Calculated properties

| crystal | symmetry | case | theory | remark | result |
|---|---|---|---|---|---|
| subsurface O migration toward the (0001) surface of Ru | - | most weakly bound atom of a 15.7 atoms/nm² O adlayer (9 per cell), the rest remaining adsorbed, from its most stable site at a depth of 2.15–4.3 Å to its most stable subsurface site within 2.15 Å of the surface | BEEF-vdW on rescaled rev-vdW-DF2 geometries | not checked against measurements | effective barrier for the overall process, ZPE not included 1.16 eV |
| α-AlF3(01-12) at its sixfold site | - | ligand transfer F* + HBr → Br* + HF, which hands Br to a top Al atom (originally bonded to 6 F), 1.92 nm² cell | r2SCAN+rVV10 | - | ZPVE correction to the activation barrier from the adsorbed state 0.06 eV; ΔZPE‡ (separated reactants → TS) 0.11 eV; change in zero-point energy on adsorption, before reaction 0.05 eV; change in zero-point energy from the separated reactants to the separated products 0.04 eV |
| boron nitride | F-43m | Hᵢ–Vac_B, charge -1, C1 but nearly C3v symmetry, local vibrational mode: the highest of 2, mainly a stretch of N-H | RPBE at r2SCAN's lattice | - | harmonic vibrational wavenumber 2977 cm⁻¹ |
| reaction HF* → F* + H* on Ru/Si-terminated CsCl-type RuSi(110) precovered with 14.4 F per nm² | - | supercell area of 0.97 nm² | rev-vdW-DF2 | this method missed its lab check on clean surfaces' barriers; the layer has a lower arrangement that the search missed; the surface itself rearranges; counts from the reactant's rearranged layer; the search may have missed a lower arrangement of the layer; may include a further rebuilding of the surface; the layer is metastable | transition-state level on the energy profile, with the gas-phase reactant as zero 1.19 eV |
| amorphous In-Ga-Zn oxide (In:Ga:Zn = 4:1:1) | - | O atom (bonded to 1 In, 1 Ga and 1 Zn; 2.75 Å from the defect) at an O vacancy (charge 0; the missing O was bonded to 2 In, 1 Ga and 1 Zn; nearest metals Zn at 1.7 Å, Ga at 1.7 Å, In at 2.4 Å, In at 2.4 Å and Ga at 3.3 Å) | HSE06 on r2SCAN geometries | such values missed their lab check; a learned potential made the glass | C_Q(¹⁷O) 5.99 MHz |
| θ-aluminum(III) oxide | C2/m | Vac_O–Mg_Al, charge 0, spin 1/2, on the O site with 3 Al at a mean 1.83 Å and the Al site with 6 O at a mean 1.93 Å, about C1 symmetry, nucleus: Mg with 5 O at 1.95 to 2.10 Å, part of the defect, 3.33 Å from the atom with the most spin | PBEsol on HSE06 geometries | this charge is never the stable one; the isotropic part lacks core polarization | ²⁵Mg Fermi contact term a_iso -8.34 MHz; b(²⁵Mg) = (A∥ − a)/2 -1.08 MHz |
| antipolar Pbca-Hf₀.₅Zr₀.₅O₂ with 6.25% of the host cations replaced by lanthanum and 3.12% by tungsten | - | stress-free, Zr₁₅Hf₁₄La₂WO₆₄ SQS supercell, one configuration | HSE06 on r2SCAN+rVV10 geometries | not checked against measurements | calculated energy band gap (counting any defect levels) 4.0 eV |
| orthorhombic (Pca2_1) Hf₀.₅Zr₀.₅O₂(001) ferroelectric capacitor with Ti-terminated TiN(111) electrodes at zero bias | - | 8 cation planes thick, ordered alloy, rock-salt TiN strained to fit the film, abrupt single-domain model, polarization counted from cubic fluorite, polarized from bottom to top, with one added H atom between cation planes 4 and 5 from the bottom, one per 79 Å², neutral cell, planes counted from the interface that the polarization points away from | r2SCAN+rVV10 | not checked against measurements; the film became distorted at an interface | average cation charge from Bader analysis in cation layer 7 2.53 e; average cation charge from Bader analysis in cation layer 8 1.94 e |
| rhombohedral barium metatitanate | - | Nb_Ti | HSE06 hybrid DFT | a further charge may be stable; this method missed its lab check | most positive stable charge 1 e; lowest stable charge state 0.00 e |
| bulk solid CdF₂ | Fm-3m | etch reaction CdF2(s) + 2 C2H6(g) → Cd(C2H5)2(g) + 2 HF(g) | r2SCAN+rVV10 | - | energy change of the overall reaction per etched atom 5.02 eV |
| the reaction RhO(MeCp)* → Rh(MeCp)* + O* on Rh(100) | - | - | RPBE//rev-vdW-DF2 | this method puts whole depositions too far uphill; a bond is so stretched that an adsorbate may be little more than its pieces; a ligand is bound by another atom than usual; an adsorbate's ring lies on the surface, and has nearly left its metal | ΔrE for separately adsorbed species -0.08 eV |
| amorphous phase of In₂O₃ | - | reaction In-O + NH3 → In-NH2 + H-O of one molecule with one In-O bond, for a single typical 2.16 Å bond, target In 6-fold coordinated by O, leaving O 4-fold by In at 100°, 110° and 127° to the bond | r2SCAN on r2SCAN+rVV10 geometries | not checked against measurements; a learned potential made the glass; other bonds change too; the search is unsure in glasses with a metal | encounter complex energy relative to the infinitely separated molecule and glass 2.44 eV |
| Ga-Zn-O in the amorphous phase (Ga:Zn at. ratio 1:5) | - | O atom (bonded to 3 Zn; 3.95 Å from the defect) at interstitial H (charge +1; as a hydroxyl; nearest metals Zn at 2.6 Å, Zn at 2.6 Å, Zn at 2.7 Å, Zn at 3.1 Å and Ga at 3.4 Å) | r2SCAN meta-GGA | not checked against measurements; a learned potential made the glass; includes a lasting rearrangement of the glass; without the cell's charged background, about 0.2 eV higher per unit of positive charge; with the core hole its sign may differ | O 1s binding energy shift in the initial-state approximation, relative to the O mean in the pristine film -0.52 eV; defect-induced initial-state shift in the O 1s binding energy of the same atom -0.01 eV |
| hydroxylated (101) face of α-cristobalite SiO₂ with 4.9 OH nm⁻² present as single silanols | - | band of the O-H stretch of hydrogen-bonded OH bonded to Si (the higher in wavenumber of 2 such; one mode per cell) at the reacting site after the step O-Ru(C5H5)(CO)2* + H2O → O-Ru(OH)(CO)2* + CpH (earlier: RuCpEt(CO)2 binds at O-H and loses Et as C2H6), 1.6 nm² surface cell | r2SCAN+rVV10 | the product may have lower forms | d_avg of the bonds involved in the stretching mode 0.972 Å; Cartesian force constant of the bonded pair projected onto the bond axis 45.6 eV/Å²; HB length (H...O) 2.09 Å |
| reaction AlH2(EtCp)* → AlH(EtCp)* + H* on Al-terminated NiAl(100) | - | - | RPBE//rev-vdW-DF2 | an adsorbate's ring lies on the surface, and has nearly left its metal | forward barrier Ea,fwd, referenced to the adsorbed reactant 0.68 eV |
| reaction SiCH3* → CH3* + Si* on Si-terminated NiSi2(111) precovered with 5.2 CH3 per nm² | - | supercell area of 1.15 nm² | harmonic transition-state theory on rev-vdW-DF2 | this method missed its lab check on clean surfaces' barriers | 200 °C forward rate constant, log10(k/s⁻¹) 2.0; 300 °C forward rate constant, log10(k/s⁻¹) 3.9; 400 °C forward rate constant, log10(k/s⁻¹) 5.3; log10 of the reverse rate constant in s⁻¹ at 300 °C, per site at unit coverages 2.4 |
| tantalum (110) surface, bare before adsorption, with 1.1 × 10¹⁴ Cl atoms/cm² adsorbed | - | reaction Cl(g) → Cl(surface), 0.92 nm² supercell | RPBE//r2SCAN+rVV10 | r2SCAN+rVV10 missed its lab check | average reaction energy from zero to this coverage -4.19 eV |
| amorphous In-Ga-Zn oxide (In:Ga:Zn = 3:2:1) | - | Ga atom (bonded to 4 O; 3.30 Å from the defect) at interstitial H (charge -1; as a hydroxyl; nearest metals Ga at 2.6 Å, Ga at 2.6 Å, In at 2.6 Å, Ga at 2.6 Å and In at 2.7 Å) | r2SCAN meta-GGA | such values missed their lab check; a learned potential made the glass; it may ionize in a larger cell; metals trap two of the electrons, and in HSE06 such forms are almost never as stable as charge +1 | ⁷¹Ga NMR quadrupolar coupling parameter C_Q -19.5 MHz; asymmetry parameter η of the electric field gradient tensor 0.80 |
| clean C54-TiSi₂(001) | - | C atom (bonded to H and C, and to Si and Ti of the surface; one of 2 alike) of intact adsorbed C2H2, adsorbate coverage of 0.64 per nm² | r2SCAN ΔSCF on r2SCAN+rVV10 geometries | its lab check passed, but had no case like this; the thin slab distorts; the surface is metastable, as it has a lower form | C 1s binding energy (referenced to the Fermi level, calibrated to one measured line) 283.04 eV |
| (OH + H)/Ge(100)-(2×1) (one pair on each dimer, every OH on the same side of the row) | - | etch step (*Ge)2(*GeH)Ge(OH) + H2O(g) + H2O(g) → (*Ge)2Ge(OH)2 + *GeH2 + H2O(g) (H2O breaking the Ge-Ge dimer bond, with a second H2O as the proton's relay), at the Ge whose 2.51 Å bond ruptures, initially bound to O at 1.80 Å and to Ge at 2.44, 2.45 and 2.51 Å, lateral cell area 1.28 nm² | r2SCAN+rVV10 | its k-points omit Γ, so the gap may be too wide | E_HOMO − E_vac of the slab before reaction -5.08 eV; vacuum-aligned LUMO level of the starting slab -3.68 eV; slab HOMO energy vs. vacuum after reaction, with any gas-phase product removed -5.02 eV; E_LUMO − E_vac of the slab (after the step, any gaseous product desorbed) -3.56 eV |
| platinum | Fm-3m | Au solute substituting for Pt at the edge dislocation with Burgers vector 1/2⟨110⟩, b = 1/2⟨110⟩, ξ ∥ ⟨112⟩, (111) glide plane, defect repeated periodically every 9.6 Å along the line | DFT (PBEsol) | - | dNN(Au) in the bulk 2.79 Å; net charge on the gold atom from Löwdin population analysis, in the bulk 0.43 e |
| SiH₂Cl₂(a) → SiHCl₂(a) + H(a) on Si-terminated TaSi₂(10-12) predosed to a coverage of 7.9 Br atoms/nm² | - | supercell area of 1.53 nm² | RPBE//rev-vdW-DF2 | the layer has a lower arrangement that the search missed; the surface itself rearranges; the layer rearranges into a higher form than its reference, and a lower one may exist; may include a further rebuilding of the surface; the barrier may be far too high, as the top wasn't joined to the reactant; no saddle, as the path falls straight to the products | apparent barrier along the proposed path, referenced to the gas-phase reactant 2.84 eV |
| a single W adatom on Cu(110) under 1.5% of biaxial compression | - | - | r2SCAN+rVV10 | not checked against measurements; the adatom is metastable, as it's lower once it enters or rearranges the surface; the adatom is partly embedded, or the surface buckles under it | Ed (hopping, easiest direction) 0.242 eV; hopping diffusion barrier along the second easiest direction 1.899 eV; adatom–substrate atom exchange barrier 0.007 eV |
| polar orthorhombic (Pca2_1) Hf₀.₅Zr₀.₅O₂, Al on 3.12% of cation sites, Gd on 3.12% of cation sites, compensating O vacancies on 1.56% of O sites | - | fully relaxed at zero stress, one Hf₁₅Zr₁₅AlGdO₆₃ special quasirandom structure, uniform switching path that exchanges the polar and spacer layers | r2SCAN meta-GGA | not checked against measurements; another path to the same state is lower | energy barrier for polarization reversal 64.7 meV per formula unit |